Calculated properties

Formula, System, Functional, Remark, "6th-to-3rd-layer segregation energy, negative when segregation is favoured [eV]"
chlorine-passivated germanium (110) surface, "neutral Se atom on Ge's site, 1.36 nm² slab cell", RPBE//r2SCAN+rVV10, r2SCAN+rVV10 missed its lab check; includes a rearrangement of the surface; includes the strain of a crowded layer, -0.68